[OFR2] In2B2As3Sb (Fmm2), at 0.5 GPa: density of states N(E) averaged over approximately E_F ± 0.2 eV = 0.056 states/eV per atom
[DFT (PBEsol)] trigonal CNVW (P3m1, trigonal), +1.6% uniaxial strain along [1-100], other dimensions held: density of states N(E) averaged over approximately E_F ± 0.2 eV = 0.559 states/eV per atom, strain energy per atom = 4.118 meV/atom, tension-positive uniaxial stress = 8.536 GPa